DFT-r2SCAN predicts that fcc Cu Σ9 (114)[1-10] symmetrical tilt grain boundary with Zr impurity (one solute atom per 1.08 nm²) (remark: not checked against measurements) has an energy change on moving the solute from a substitutional site in bulk Cu to its most stable site on either fracture surface of -0.71 eV.